Simulation summary

Crystal  Symmetry  System  Functional  Remark  Result
HfZrN2  P4/mmm  on the lattice of HfTiN2  PET-OMat-S (machine-learned potential)  without LO-TO splitting  highest phonon wavenumber at q = 0 (without LO–TO splitting) 584 cm-1
SnC7  Pmm2  -  MACE-MPA-0 (machine-learned potential)  -  formation energy from the elements 1.01 eV per atom